First-principles data

compound, space group, functional, formation energy from the elements [eV/atom], observed
SiO2, I-42d, r²SCAN, -3.02, "SiO2 (α): formation enthalpy -910.7 kJ/mol, or -3.146 eV/atom (single crystal, 298.15 K, calorimetry)"
Ag3AuTe2, P21, PBE, -0.05, -
RaNi2P4, Immm, r²SCAN, -0.70, -
tetragonal Ga4Ir2LiNa, P4/mmm, PBE, -0.31, -
tetragonal bismuth niobate (BiNbO4), I41/a, r2SCAN+rVV10, -2.33, -
Rb2AgFeCl6, C2/m, r2SCAN+U+rVV10, -1.51, -
tetragonal bismuth(III) arsenate (BiAsO4), I41/a, r2SCANh, -1.42, BiAsO4 (phase not stated): formation enthalpy -795.21 kJ/mol (298.15 K)
orthorhombic Gd2O6W, Ccce, r2SCAN+rVV10, -3.27, Gd2O6W (C2/c): formation enthalpy -2824 kJ/mol